Calculated properties

r2SCAN+rVV10 predicts that a freestanding (-111)-oriented monoclinic HfO2 (P21/c) thin film with a thickness of 6 cation layers (bare, doped with 1 Ce for Hf per 44 Å² cell, dopants in the second cation layer) (remark: this method missed its lab check) has a segregation energy from the film's middle (negative if favorable) of -0.029 eV per Ce. rev-vdW-DF2 gives an adatom of Sb on free-standing monolayer 1T-PtS2 a q at E_F = E_VBM + E_g/2 of 0.00 e.